Task: estimate the PBE0-D3(BJ) result for the gas-phase reaction InMe2(dmp) + NH3 → InMe(NH2)(dmp) + CH4 (dmp: 3-dimethylaminopropyl) (remark: not checked against measurements).
Answer: reaction enthalpy at 298 K -37.8 kJ/mol and reaction entropy at 298 K and 1 bar -12 J/(mol K)

Task: estimate the ωB97M-V//ωB97X-D3(BJ) result for the gas-phase dissociation BH2(vinyl)⁻ → BH(vinyl)⁻ (rearranged) + H (remark: not checked against measurements).
Answer: dissociation energy at 0 K 2.43 eV

Q: What does rev-vdW-DF2 give for EtOH adsorbed on Ru(0001), with a quarter layer of O in hcp hollows (2×2) (coverage 0.99 per nm², intact) (remark: not checked against measurements)?
A: The adsorption energy (negative if bound) is -1.04 eV.

Q: What does HSE06 on r2SCAN+rVV10 geometries give for a bilayer of WSSe (Se-W-S from the bottom) on WSSe (S-W-Se from the bottom) in AbA CbC stacking (sites lettered from the bottom, anions in capitals) (remark: not checked against measurements)?
A: The calculated band gap is 2.08 eV.

Q: What does transition-state theory on rev-vdW-DF2//r2SCAN+rVV10 give for HfCl4 adsorbed on a full inhibitor layer of 3-hexyne (bound by hexyne → C6H9* + ½ H2; 3.3 per nm²) on clean molybdenum (110) surface (1.54 nm² cell) (remark: not checked against measurements; with estimated vibrations)?
A: The log10 of the rate constant of molecular desorption in s⁻¹ (150 °C) is 12.7.

Task: estimate the DFT-r2SCAN result for an In atom (bonded to 5 O; 3.78 Å from the defect) at interstitial H (charge -1; as a hydroxyl; nearest metals In at 2.6 Å, In at 2.8 Å, In at 2.9 Å, Ga at 3.0 Å and In at 3.1 Å) in amorphous mixed oxide of indium, gallium and zinc in the atomic proportions 2:2:1 (remark: not checked against measurements; a learned potential made the glass; the structure isn't a minimum in HSE06; metals trap two of the electrons, and in HSE06 such forms are almost never as stable as charge +1; includes a lasting rearrangement of the glass; without the cell's charged background, about 0.2 eV higher per unit of positive charge; with the core hole its sign may differ).
Answer: initial-state In 1s binding-energy shift (relative to its element's mean in the defect-free film) 0.15 eV and initial-state In 1s binding-energy shift (relative to the same atom without the defect) 0.21 eV

Q: What does PBEsol ΔSCF on r2SCAN+rVV10 geometries give for a C atom (bonded to 3 H and O; one of 4 alike) of intact adsorbed Sn(OMe)4 on α-cristobalite SiO2 (101) with silanol number αOH = 4.9 nm⁻² (single silanols) (coverage 0.61 per nm²) (remark: not checked against measurements)?
A: The core-level C 1s binding-energy shift (relative to C bonded to 3 H and O in gaseous Sn(OMe)4) is -0.55 eV.

Task: estimate the HSE06 on r2SCAN geometries result for an O atom (bonded to 1 In and 3 Zn; 3.10 Å from the defect) at an O vacancy holding one H (charge +1; as H on metal; the missing O was bonded to 1 In and 3 Zn; nearest metals Zn at 1.9 Å, Zn at 2.0 Å, Zn at 2.2 Å, In at 2.4 Å and Zn at 3.0 Å) in a-In-Zn-O (cation ratio In:Zn = 1:1) (remark: such values missed their lab check; a learned potential made the glass).
Answer: quadrupole coupling C_Q of ¹⁷O 2.34 MHz